crystal & case & method & remark & transition level above valence band (-1/-2) [eV] & transition level below conduction band (-1/-2) [eV] \\
\hline
bixbyite yttrium oxide & Mn_i & DD-RSH-CAM & a lower state may be missing; less sure for a partly filled d or f shell; a charge may not be stable; the carriers may be the host's own; the host's gap may be too wide; this method missed its lab check & 6.74 & 0.34 \\